(100) cleavage of tetragonal TaP (tantalum phosphide) in #109 (NbAs-type structure, a cut that shares one atomic plane's atoms between the two sides, with P outermost on one side and Ta and P on the other) was studied in DFT-r2SCAN (remark: r2SCAN probably overstates the clean faces' magnetism), where its unrelaxed separation energy at an opening displacement of 1.4 Å equals 4.629 J m-2, its unrelaxed separation energy at an opening displacement of 1.9 Å equals 5.552 J m-2, its unrelaxed separation energy at an opening displacement of 2.6 Å equals 6.050 J m-2, its unrelaxed separation energy at an opening displacement of 3.6 Å equals 6.247 J m-2 and its unrelaxed cleavage energy at full separation equals 6.330 J m-2.

Within HSE06 on r²SCAN+rVV10 geometries, polar o-HfO<sub>2</sub> with 12.5% of the cations replaced by Sc and 3.12% of the O sites left vacant as compensation ((001) film at -2% biaxial strain, one quasi-random Hf28Sc4O62 cell) (remark: not checked against measurements) is found to have a calculated band gap (counting any defect levels) of 5.40 eV.

Within ωB97M-V without VV10//ωB97X-D3(BJ), gaseous VCp(OH) (name: (cyclopentadienyl)(hydroxo)vanadium) (remark: not checked against measurements) is found to have an electronic contribution to the mean static polarizability of 12.7 Å3.

A C atom (bonded to 3 H and C) of intact adsorbed EtSH on bare β-Si<sub>3</sub>N<sub>4</sub> (10-10) surface (coverage 0.76 per nm²) was studied in HSE06 ΔSCF on r²SCAN+rVV10 geometries (remark: not checked against measurements), where its C 1s BE shift referenced to C with 3 H and one C as bonded neighbours in ethanethiol vapour equals 0.23 eV.

A substitutional Si impurity at the In site neighboring a substitutional Si impurity at the In site in c-indium oxide (charge +2, C1 symmetry) was studied in HSE06 at r²SCAN's lattice (remark: further local modes may be missing), where its average Si–O bond length (4 bonds) for the defect Si atom farther from its nearest O equals 1.685 Å and its average Si–O bond length (4 bonds) for the defect Si atom closer to its nearest O equals 1.681 Å.

Ca impurity in hexagonal WC (tungsten carbide) in #187 (rich limits set by the pure elements or spontaneous vacancies, ignoring other compounds) was studied in PBEsol on r²SCAN geometries (remark: the same calculation in r2SCAN missed its lab check; may not be converged with the cell's size; this route is in doubt), where its activation energy for W-vacancy-mediated diffusion at equilibrium under W-rich conditions, referenced to the most stable site equals 9.76 eV and its equilibrium activation energy for diffusion by the W vacancy mechanism, relative to its most stable site (C-rich limit) equals 9.27 eV.

Within DFT-r2SCAN, an N-vacancy defect near the interface of pseudomorphically strained Al<sub>0.25</sub>Ga<sub>0.75</sub>N on GaN(0001) (6.0 Å into the Al0.25Ga0.75N from interface 1, the Ga face, (0001), of GaN against Al0.25Ga0.75N, total charge +2, reaction: H in the N vacancy → the vacancy + H on a nearby anion) (remark: one path at one site in one model; only H's modes are counted; not checked against measurements) is found to have a zero-point energy of the transition state minus that of the reactant state, with hydrogen of 0.005 eV, a ZPE(TS) − ZPE(initial state), D isotope of 0.004 eV, a ΔZPE of the reverse barrier with hydrogen of -0.161 eV, a zero-point correction to the reverse barrier with deuterium of -0.114 eV, a zero-point energy correction to the reaction energy, with hydrogen of 0.166 eV and a ΔZPE of reaction for D of 0.117 eV.

Within RPBE ΔSCF on r²SCAN+rVV10 geometries, a C atom (in a molecule with no bond to the surface; bonded to 3 H and Si; C-Si 1.86 Å; one of 2 alike) of intact adsorbed SiMe3(OEt) on Ru(0001), with a quarter layer of O in hcp hollows (2×2) (coverage 0.99 per nm²) (remark: its lab check passed, but had no case like this; the hole is probably overscreened in this small cell) is found to have a C 1s BE (vs. E<sub>F</sub>, one-point calibration to experiment) of 284.57 eV.

the gas-phase dissociative ionization e⁻ + BMe2(CH2Ph) → BMe2 + CH2Ph⁺ + 2 e⁻ was studied in ωB97M-V//ωB97X-D3(BJ) (remark: not checked against measurements), where its E<sub>th</sub> (thermochemical, 0 K) equals 11.14 eV.

Within harmonic transition-state theory on optB88-vdW//rev-vdW-DF2, the elementary step AlClI<sub>2</sub>* + * → AlClI* + I* on NiAl(100) with Al termination (remark: the same calculation in rev-vdW-DF2 missed its lab check on barriers; no saddle, as the path falls straight to the products) is found to have a log10 of the forward rate coefficient in s⁻¹ at 200 °C of 12.5, a log10 of the forward rate coefficient in s⁻¹ at 300 °C of 12.5, a log10 of the forward rate coefficient in s⁻¹ at 400 °C of 12.5, a base-10 logarithm of the per-site reverse rate constant in s⁻¹ at 300 °C and unit coverages of 10.8 and a log10 γ at 300 °C, γ = reaction probability per gas-surface collision of 0.0.

Within r²SCAN on HSE06 geometries, Ir at an interstitial site in alpha-alumina (charge 0, spin 1/2, about C1 symmetry, nucleus: Al with 4 O at 1.76 to 2.01 Å and 1 Ir at 2.18 Å, 2.18 Å from the atom with the most spin) (remark: this charge is never the stable one) is found to have a quadrupole coupling constant C<sub>Q</sub>(²⁷Al) of -22.0 MHz and a local spin population from Voronoi analysis of -0.018 electrons.

Within rev-vdW-DF2, Cu(cyclo[CCH2CH2CHCHCH2CH2CH])(hfac) adsorbed on Al/Cu-terminated θ-CuAl2(101) (hfac: hexafluoroacetylacetonate) is found to have a Bader net charge Q<sub>ads</sub> of -2.43 e, a work-function difference between the surface with and without the adsorbate, one adsorbate per 1.88 nm² of -0.30 eV and a highest-frequency harmonic mode of the adsorbate of 3090 cm^-1.

the reaction Ir(MeCp)* → Ir* + (MeCp)* on Ir(100) was studied in r²SCAN+rVV10//rev-vdW-DF2 (remark: this method puts whole depositions too far uphill), where its ΔE<sub>rxn</sub> (species adsorbed separately) equals -0.05 eV.

Within DFT-r2SCAN, F on O's site in Si2N2O in Cmc21 (net spin 0 μB at charge +1 and 1 μB at charge 0) (remark: one charge is never the lowest (negative U)) is found to have a ΔQ (+1/0) of 5.49 amu^½ Å and a maximum displacement of any atom between the q = +1 and q = 0 geometries of 0.96 Å.

The ligand transfer F* + TiCl4 → Cl* + TiFCl3, which hands Cl to a top Ga atom (originally bonded to 5 F) on GaF<sub>3</sub> (amorphous) (1.39 nm² cell) was studied in r²SCAN+rVV10 (remark: this method missed its lab check on barriers; a higher saddle may lie on the way; a lower path may exist; one site of one small amorphous model; the barrier may be largely the molecule's release from another site; the saddle may be that of another motion), where its TS energy relative to separated reactants equals -1.15 eV and its activation energy of the reverse reaction, measured from the adsorbed products equals 0.05 eV.

Within transition-state theory on r²SCAN+rVV10, the reaction O-Zr(NMe2)(OH)2* + H2O → O-Zr(OH)3* + HNMe2 (co-reactant's ligand exchange; following O-H* + Zr(NMe2)4 → O-Zr(NMe2)3* + HNMe2 and then O-Zr(NMe2)3* + H2O → O-Zr(NMe2)2(OH)* + HNMe2 and then O-Zr(NMe2)2(OH)* + H2O → O-Zr(NMe2)(OH)2* + HNMe2; the grafted Zr is bonded to one O and one OH of the surface) on α-cristobalite SiO2(101) with 4.9 single silanols per nm² (1.63 nm² cell) (remark: this method missed its lab check on barriers) is found to have a log10 of the rate constant (s⁻¹) for reaction from the adsorbed state at 100 °C of 9.6, a log10 of the rate constant (s⁻¹) for reaction from the adsorbed state at 200 °C of 10.4, a log10 of the rate constant (s⁻¹) for reaction from the adsorbed state at 300 °C of 11.0 and a log10 of the rate constant (s⁻¹) for reaction from the adsorbed state at 400 °C of 11.4.

Nb_5 adsorbed on pristine CoSi<sub>2</sub>(111) with an outermost Si-Co-Si trilayer (lowest form found, unreacted with the surface) was studied in RPBE (remark: the same calculation in r2SCAN+rVV10 missed its lab check; a larger cell may hold a lower, longer shape; rests on an intact structure that is metastable against reacting with the surface), where its binding energy per atom relative to isolated adatoms (positive = bound) equals -0.87 eV, its E_(N−1) + E<sub>1</sub> − E<sub>N</sub> (adsorbed clusters and isolated adatom) equals -0.98 eV, its ΔE per atom relative to bulk metal equals 0.42 eV, its average binding energy per atom of the supported cluster, free-atom reference (positive = bound) equals 5.97 eV and its reaction energy for dissociation into adsorbed fragments of 3 and 2 atoms equals -0.06 eV.

Within DFT-r2SCAN, a substitutional Si impurity at the Ga site neighboring a substitutional Zn impurity at the Ga site in β-gallium oxide (charge +1, at a 4-fold site of Ga, C1 symmetry, local vibrational mode: the highest of 4, mainly a stretch of O-Si) (remark: its lab check passed, but had no case like this) is found to have a change in harmonic wavenumber when the defect's silicon-28 atom is replaced by silicon-30 of -11.9 cm^-1 and a change in harmonic vibrational frequency on ¹⁸O labelling of one ¹⁶O lying 1.62 Å from the Si of the defect of -26.9 cm^-1.

Within HSE06-D3(BJ)//r²SCAN+rVV10, the reaction O-H* + InMe3 → O-InMe2* + CH4 (first ligand exchange) on hydroxylated m-ZrO<sub>2</sub>(-111) surface bearing 2.3 terminal and 2.3 bridging OH plus 2.3 H<sub>2</sub>O per nm² (1.33 nm² cell) (remark: r2SCAN+rVV10 missed its lab check on barriers; other bonds change too) is found to have an E<sub>a</sub> from the adsorbed state of 0.70 eV and a ΔE‡_overall, largest rise from any state to a subsequent one, desorption step included of 0.70 eV.

An O atom (neighbours Ga at 1.83 Å (which has 4 O), Ga at 1.87 Å (4 O), In at 2.00 Å (5 O)) in a-InGaZnO (In:Ga:Zn = 2:3:1) (defect-free, quenched sample 4, 1 eV broadening, energy scale calibrated to ZnO's measured peak) was studied in r²SCAN with a full core hole (remark: not checked against measurements; a learned potential made the glass), where its σ<sub>peak</sub> (O K-edge absorption, 1st of 4 peaks) equals 1.18 Mb, its O K-edge XAS intensity at the top of peak 2 of 4 (as a cross section) equals 1.18 Mb, its peak absorption cross section σ<sub>peak</sub> at the oxygen K edge (3rd peak out of 4) equals 0.60 Mb and its O K-edge NEXAFS peak height (absolute cross section, 4th of 4 peaks) equals 0.44 Mb.

Within LAK on r²SCAN geometries, a Ga atom (bonded to 4 O; 3.53 Å from the defect) at an O vacancy (charge 0; the missing O was bonded to 2 Ga and 1 Zn; nearest metals Ga at 1.5 Å, Ga at 1.6 Å, Zn at 2.7 Å, Ga at 3.0 Å and Ga at 3.5 Å) in amorphous In-Ga-Zn oxide (In:Ga:Zn = 1:4:1) (remark: such values missed their lab check; a learned potential made the glass) is found to have a ⁷¹Ga NMR quadrupolar coupling parameter C_Q of 17.4 MHz.

A surface Hf atom (bonded to 4 O and 2 F, and to O of the adsorbate; 1.0 Å below the adsorbate-free surface's top heavy atom) beside intact adsorbed H2O2 on fluorinated monoclinic HfO<sub>2</sub>(001) with 7.6 × 10¹⁴ bridging F atoms/cm² (coverage 0.95 per nm²) was studied in r²SCAN on r²SCAN+rVV10 geometries (remark: one of several forms of this termination; the surface is metastable, as it has a lower form), where its atoms-in-molecules (AIM) charge on Hf in the ground state equals 2.66 e and its Bader charge of Hf with the core hole (hole charge included) equals 2.83 e.

The Ga PKA in cubic GaP (gallium phosphide) in #216 (bonded to 4 P, 144-atom cell at 0 K, kicked along [-1 -0.72 0.65], 11° from pointing at a bonded neighbour, on a line that passes 0.5 Å from the P atom 2.3 Å ahead, one trajectory after a recoil of 17.2 eV) was studied in HSE06 on r²SCAN geometries (remark: not checked against measurements), where its maximum potential energy along the trajectory relative to the perfect crystal equals 15.15 eV.

Within DFT-HSE06, a substitutional Ag impurity at the Mg site in cubic MgZn<sub>7</sub>Se<sub>8</sub> in #216 (an ordered alloy) (remark: less sure for a partly filled d or f shell; a lower state may be missing; the host's gap may be too narrow) is found to have a transition level ε(0/1-) measured from the VBM of 0.64 eV and a transition level ε(0/1-) measured down from the CBM of 1.86 eV.